Simulation summary

| Compound | Symmetry | System | Theory | Remark | Result |
|---|---|---|---|---|---|
| Ta3Ge4Si2 | C2, #5 | (001) surface plane, 13.4 Å thick layer | LDA | - | calculated energy band gap 0.0 eV |
| CaCdBr4 | C2/m, #12 | 2D slab, thickness 1 layer | PBE+D3(BJ) | - | average nearest-neighbor distance 2.825 Å; thickness between the outermost atoms 3.233 Å; lattice parameter a 4.097 Å; lattice parameter b 7.060 Å |
| CoCu | P-3m1 | (10-10) surface, 6.5 Å film | PBE | - | net magnetization 0.9 μB/atom |
| CeCu2SiGe | I4mm, #107 | (100) surface plane, 4.1 Å thick layer | PBEsol | - | average nearest-neighbor distance 2.466 Å; film thickness t from the outermost nuclear positions 2.496 Å; shortest interatomic distance 2.314 Å |
| ZrSSe | P3m1 | sheet, 5 layers | r2SCAN+D3(BJ) | doubtful | CBM depth below vacuum 5.1 eV |
| ordered Si0.25Ge0.75 | P-4m2, #115 | - | GFN1-xTB (tight binding) | - | volume per atom 24 Å^3/atom |
| SnGeBi4Te8 | C2/m | sheet, 1 layer | rev-vdW-DF2 | - | calculated energy band gap 0.7 eV |
| Pt5TlSi | P4/mmm, #123 | at a (001) biaxial strain of +2.25%, indices referred to the ordered structure's axes | PBEsol | - | lattice parameter a 4.048 Å; lattice constant c 6.974 Å |
| ordered Cd0.5Hg0.5Se0.5Te0.5 | R3m, #160 | (11-20) surface plane, 4.6 Å thick layer | PBE | - | calculated energy band gap 1.6 eV |
| ordered MoS1.5Se0.5 | P-3m1, #164 | neutral Se self-interstitial (Se_i), 36-atom cell, μ_i = μ_i(pure element) | PET-OMat-S+D3(BJ) (machine-learned potential) | - | formation enthalpy 2.1 eV |
| SnGeSeTe | Pmc21 | sheet, 3 layers | rev-vdW-DF2 | doubtful | energy of cleavage 0.5 J/m² |
| Ti2CN | P4/mmm, #123 | (110) surface plane, 6.4 Å thick layer | PBEsol | - | D(E) averaged from about 0.2 eV below to about 0.2 eV above E_F 0.307 states/eV per atom |